Computed values

| crystal | space group | theory | result |
|---|---|---|---|
| chalcopyrite CuBSe2 | - | r2SCAN meta-GGA | slope of Eg(T) at 300 K from lattice expansion alone -0.04 meV/K; band gap shift due to zero-point lattice expansion 9 meV; thermal expansion contribution to the band gap renormalization at 300 K (including zero-point expansion) -5 meV |
| SiC | P3m1, no. 156 | r2SCAN meta-GGA | slope of Eg(T) at 300 K from lattice expansion alone 0.00 meV/K; band gap shift due to zero-point lattice expansion 0.00 meV; thermal expansion contribution to the band gap renormalization at 300 K (including zero-point expansion) -1 meV |
| Y6MoO12 | R-3, no. 148 | r2SCAN meta-GGA | bandgap temperature coefficient dE_g/dT at 300 K -0.96 meV/K; band gap ZPR -850 meV; Eg(300 K) − Eg(static lattice) -1025 meV; change in band gap from 0 to 300 K -175 meV; mean optical dielectric constant 4.50 |
| Ag2O3 | Fdd2 | r2SCAN meta-GGA | electron-phonon contribution to the band gap temperature coefficient at 300 K (fixed lattice) -0.25 meV/K; electron-phonon zero-point renormalization of the band gap (fixed lattice) -70 meV; electron-phonon renormalization of the band gap at 300 K (fixed lattice) -117 meV |
| double perovskite Ba2YSbO6 | - | r2SCAN meta-GGA | slope of Eg(T) at 300 K from lattice expansion alone -0.25 meV/K; band gap shift due to zero-point lattice expansion -69 meV; thermal expansion contribution to the band gap renormalization at 300 K (including zero-point expansion) -119 meV |
| double perovskite Sr2MgWO6 | I4/m, no. 87 | r2SCAN meta-GGA | bandgap temperature coefficient dE_g/dT at 300 K -0.66 meV/K; band gap ZPR -553 meV; Eg(300 K) − Eg(static lattice) -660 meV; change in band gap from 0 to 300 K -107 meV; mean optical dielectric constant 4.10 |
| CuInGa4Se8 | P-42m, no. 111 | r2SCAN meta-GGA | electron-phonon contribution to the band gap temperature coefficient at 300 K (fixed lattice) -0.44 meV/K; electron-phonon zero-point renormalization of the band gap (fixed lattice) -68 meV; electron-phonon renormalization of the band gap at 300 K (fixed lattice) -168 meV |
| Zn2SeS | P-4m2, no. 115 | r2SCAN meta-GGA | slope of Eg(T) at 300 K from lattice expansion alone -0.11 meV/K; band gap shift due to zero-point lattice expansion -22 meV; thermal expansion contribution to the band gap renormalization at 300 K (including zero-point expansion) -41 meV |
| BaTe3 | P-421m, no. 113 | r2SCAN meta-GGA | electron-phonon contribution to the band gap temperature coefficient at 300 K (fixed lattice) -0.55 meV/K; electron-phonon zero-point renormalization of the band gap (fixed lattice) -62 meV; electron-phonon renormalization of the band gap at 300 K (fixed lattice) -195 meV |
| ScAlCO | P63mc | r2SCAN meta-GGA | slope of Eg(T) at 300 K from lattice expansion alone 0.00 meV/K; band gap shift due to zero-point lattice expansion -1 meV; thermal expansion contribution to the band gap renormalization at 300 K (including zero-point expansion) -1 meV |
| Sr2SnS4 | Ama2, no. 40 | r2SCAN meta-GGA | bandgap temperature coefficient dE_g/dT at 300 K -1.36 meV/K; band gap ZPR -258 meV; Eg(300 K) − Eg(static lattice) -540 meV; change in band gap from 0 to 300 K -282 meV; mean optical dielectric constant 4.80 |
| hexagonal Al4SiC4 | - | r2SCAN meta-GGA | electron-phonon contribution to the band gap temperature coefficient at 300 K (fixed lattice) -0.33 meV/K; electron-phonon zero-point renormalization of the band gap (fixed lattice) -225 meV; electron-phonon renormalization of the band gap at 300 K (fixed lattice) -276 meV |
| InVO4 | Cmcm | r2SCAN meta-GGA | electron-phonon contribution to the band gap temperature coefficient at 300 K (fixed lattice) -0.67 meV/K; electron-phonon zero-point renormalization of the band gap (fixed lattice) -471 meV; electron-phonon renormalization of the band gap at 300 K (fixed lattice) -586 meV |
| BaBi2O6 | P-31m, no. 162 | r2SCAN meta-GGA | electron-phonon contribution to the band gap temperature coefficient at 300 K (fixed lattice) -0.91 meV/K; electron-phonon zero-point renormalization of the band gap (fixed lattice) -379 meV; electron-phonon renormalization of the band gap at 300 K (fixed lattice) -552 meV |
| BaZnO2 | P3121 | r2SCAN meta-GGA | electron-phonon contribution to the band gap temperature coefficient at 300 K (fixed lattice) -0.83 meV/K; electron-phonon zero-point renormalization of the band gap (fixed lattice) -373 meV; electron-phonon renormalization of the band gap at 300 K (fixed lattice) -525 meV |
| Mg(HSeO3)2 | P21/c, no. 14 | r2SCAN meta-GGA | slope of Eg(T) at 300 K from lattice expansion alone 0.06 meV/K; band gap shift due to zero-point lattice expansion -13 meV; thermal expansion contribution to the band gap renormalization at 300 K (including zero-point expansion) 0.00 meV |